r2SCAN meta-GGA run on Al2Ru3La5 [I2_13, #199] finished: interband ε2 (0.5 eV) = 53, interband ε2 (0.75 eV) = 41, interband ε2 (1 eV) = 27, interband ε2 (1.25 eV) = 31, interband ε2 (1.5 eV) = 29, interband ε2 (2 eV) = 27
r2SCAN meta-GGA run on CeCuGa3 [I4mm] finished: interband ε2 (0.5 eV) = 74, interband ε2 (0.75 eV) = 52, interband ε2 (1 eV) = 38, interband ε2 (1.25 eV) = 27, interband ε2 (1.5 eV) = 24, interband ε2 (2 eV) = 23